Computed values

Calculations on CaSbN (P21/m) with GGA-PBEsol (remark: without LO-TO splitting) yield an ω_max(Γ) of 619 1/cm. Calculations on Ca2VO4 (#139) with r²SCAN (remark: without LO-TO splitting) yield an ω_max(Γ) of 662 1/cm. Calculations on AuRhCu2 (P4/mmm) with HISS (remark: doubtful: it relaxed to a cell whose proportions differ from the given one's by over 8%; without LO-TO splitting) yield an ω_max(Γ) of 231 1/cm. With HSE06, we obtain for Sr4As (#221) (remark: without LO-TO splitting) an ω_max(Γ) of 152 1/cm. Calculations on HfV2CN2 (#107) with MACE-MPA-0 (machine-learned potential) (remark: without LO-TO splitting) yield an ω_max(Γ) of 603 1/cm. Calculations on chloromagnesite (MgCl2) with PBEsol+D3(BJ) (remark: without LO-TO splitting) yield an ω_max(Γ) of 354 1/cm. Calculations on CaAl2O4 (Cmcm) with GGA-PBEsol (remark: without LO-TO splitting) yield an ω_max(Γ) of 760 1/cm. With PET-OMAD-S (machine-learned potential), we obtain for Sr3CuAg2As3 (#155) (remark: without LO-TO splitting) an ω_max(Γ) of 225 1/cm. Calculations on ordered Rb0.5Cs0.5CdAs (#164) with r²SCAN (remark: without LO-TO splitting) yield an ω_max(Γ) of 188 1/cm. Calculations on KLiAgVTe4 (I-4) (on the lattice of KNaLiVTe4) with GGA-PBEsol (remark: without LO-TO splitting) yield an ω_max(Γ) of 285 1/cm. With GGA-PBEsol, we obtain for V2Ni (#69) (remark: without LO-TO splitting) an ω_max(Γ) of 293 1/cm. Calculations on HfRhPtSi (#119) with GGA-PBEsol (remark: without LO-TO splitting) yield an ω_max(Γ) of 289 1/cm. Calculations on CuInSn (#46) with r²SCAN (remark: without LO-TO splitting) yield an ω_max(Γ) of 152 1/cm. Calculations on InGaSe2Te (#8) (-1.5% biaxial strain in the (001) plane) with rVV10 (remark: without LO-TO splitting) yield an ω_max(Γ) of 273 1/cm. With r²SCAN, we obtain for Na2SiTeO6 (R3) (remark: without LO-TO splitting) an ω_max(Γ) of 746 1/cm. Calculations on Al2CO (R-3m) with r²SCAN (remark: without LO-TO splitting) yield an ω_max(Γ) of 789 1/cm.